Simulation summary

crystal	symmetry	theory	modulus of elasticity in shear [GPa]	Young's modulus (Y) [GPa]
LuTi5Pt5AuGe6	Pmm2, orthorhombic	DFT (r2SCAN)	61	161